Simulation summary

r2SCAN run on Pd3Zr2Hf (space group P4mm) finished: calculated bandgap = 0.0 eV